Computed values

Calculations on Bi3Sc4Te in #25 with r²SCAN+rVV10 yield a G of 40 GPa and an elastic modulus of 100 GPa.

With r²SCAN+rVV10, we obtain for Sn3SrS4 in #166 a G of 33 GPa and an elastic modulus of 83 GPa.

Calculations on IrMgBr6 in #5 with r2SCAN yield a G of 6 GPa and an elastic modulus of 16 GPa.

With r²SCAN+rVV10, we obtain for Mg3Al2Se6 in R3 a G of 17 GPa and an elastic modulus of 45 GPa.

Calculations on Nd5AsTe4 in #166 with r²SCAN+rVV10 yield a G of 30 GPa and an elastic modulus of 79 GPa.

With r2SCAN, we obtain for Mn2WB4 in #71 a G of 210 GPa and an elastic modulus of 502 GPa.

With r²SCAN+rVV10, we obtain for Bi2SnBa2 in #71 a G of 19 GPa and an elastic modulus of 48 GPa.

Calculations on Ba11C2N10 in #34 with r2SCAN yield a G of 11 GPa and an elastic modulus of 29 GPa.

With r²SCAN+U, we obtain for K2CrOF5 in Cmcm a G of 10 GPa and an elastic modulus of 27 GPa.

Calculations on PbSi3 in #115 with r2SCAN yield a G of 44 GPa and an elastic modulus of 109 GPa.

With r²SCAN+rVV10, we obtain for AlMg in #123 a G of 38 GPa and an elastic modulus of 94 GPa.

Calculations on FeIn(BO3)2 in R-3 with r²SCAN+U yield a G of 88 GPa and an elastic modulus of 229 GPa.